strained cells' levels (r²SCAN, without spin-orbit coupling) predicts that SrW₂O₆ (C2/m, monoclinic) has a conduction-band deformation potential of 1.8 eV. strained cells' levels (r²SCAN, without spin-orbit coupling) predicts that MgZnSe₂ (P4̄m2, tetragonal) has a conduction-band deformation potential of 4.3 eV. strained cells' levels (r²SCAN, without spin-orbit coupling) gives Cu2ZnSnS4 (I-4) (temperature: 300, bands: hse06, carriers: electrons, doping: 19) a conduction-band deformation potential of 5.1 eV. strained cells' levels (r²SCAN, without spin-orbit coupling) gives ScInO₃ (P6₃cm, hexagonal) a conduction-band deformation potential of 2.8 eV. strained cells' levels (r²SCAN, without spin-orbit coupling) gives chalcopyrite BeSiAs₂ a conduction-band deformation potential of 2.6 eV. strained cells' levels (r²SCAN, without spin-orbit coupling) gives CaHgO2 (R-3m) (temperature: 300, bands: hse06, carriers: electrons, doping: 19) a conduction-band deformation potential of 2.6 eV. strained cells' levels (r²SCAN, without spin-orbit coupling) gives HgZnSeS (R3m, rhombohedral) a conduction-band deformation potential of 5.2 eV.